When a neutral zinc vacancy defect (Vac<sub>Zn</sub>) (site 2 of 3) in S<sub>2</sub>Se<sub>3</sub>TeZn<sub>6</sub> in P-4m2 (24-atom cell, from the pure elements) is calculated with MACE-MPA-0+D3(BJ) (machine-learned potential) (remark: doubtful: the cell, or its vacuum, may be too small for this result), the E<sub>form</sub> is 1.87 eV.
We ran HSE on a neutral phosphorus-on-nickel antisite (P<sub>Ni</sub>) in yttrium nickel phosphide YNiP in P6<sub>3</sub>/mmc (36-atom cell, from the pure elements) (remark: doubtful: it includes the strain energy of another functional's geometry) and found that its E<sub>form</sub> is 1.52 eV.
We ran r²SCAN on the neutral indium self-interstitial (In<sub>i</sub>) in Ag<sub>5</sub>ZnIn intermetallic in P4/mmm (28-atom cell, from the pure elements) (remark: doubtful: a reported test of magnetic order or of stability may not show what is said of it) and found that its E<sub>form</sub> is -0.65 eV.
We ran HSE on a neutral titanium vacancy defect (Vac<sub>Ti</sub>) (next to 6 Al, 6 Pd and 2 Ti) in Ti<sub>3</sub>Pd<sub>2</sub>Al<sub>2</sub> intermetallic in R-3m (28-atom cell, from the pure elements) (remark: doubtful: it includes the strain energy of another functional's geometry) and found that its E<sub>form</sub> is 1.77 eV.
When a neutral Ba vacancy in Ba2Pd6BSb in C2/m (30-atom cell, from the pure elements) is calculated with GGA-PBEsol, the E<sub>form</sub> is 3.57 eV.
When the neutral aluminum self-interstitial (Al<sub>i</sub>) in yttrium scandium aluminum carbide YSc<sub>2</sub>AlC in P4/mmm (30-atom cell, from the pure elements) is calculated with GGA-PBEsol, the E<sub>form</sub> is 1.01 eV.
We ran HSE on a neutral gallium-on-phosphorus antisite (Ga<sub>P</sub>) in iron gallium phosphide Fe<sub>5</sub>GaP in P4/mmm (28-atom cell, from the pure elements) (remark: doubtful: it includes the strain energy of another functional's geometry) and found that its E<sub>form</sub> is 2.00 eV.
When the neutral hydrogen interstitial (H<sub>i</sub>) in calcium gold indium germanide Ca<sub>3</sub>AuIn<sub>3</sub>Ge<sub>2</sub> in P31m (27-atom cell, from the pure elements) is calculated with GGA-PBEsol, the E<sub>form</sub> is 0.35 eV.
We ran r²SCAN on a neutral sulfur vacancy defect (Vac<sub>S</sub>) (site 4 of 5) in Cd<sub>7</sub>HgS<sub>7</sub>Se in Cm (32-atom cell, from the pure elements) and found that its E<sub>form</sub> is 2.99 eV.
When the neutral lithium self-interstitial (Li<sub>i</sub>) in anhydrous lithium hydroxide in P4/nmm (48-atom cell, from the pure elements) is calculated with r2SCAN+D3(BJ), the E<sub>form</sub> is 0.93 eV.
We ran r²SCAN on a neutral iridium vacancy defect (Vac<sub>Ir</sub>) (13-fold site) in TaIr<sub>3</sub>Al<sub>2</sub> intermetallic in P4/mmm (24-atom cell, from the pure elements) and found that its E<sub>form</sub> is 2.92 eV.
We ran GGA-PBEsol on a neutral aluminum-on-indium antisite (Al<sub>In</sub>) in indium gallium aluminum nitride In<sub>3</sub>GaAl<sub>2</sub>N<sub>6</sub> in R3 (24-atom cell, from the pure elements) and found that its E<sub>form</sub> is -3.16 eV.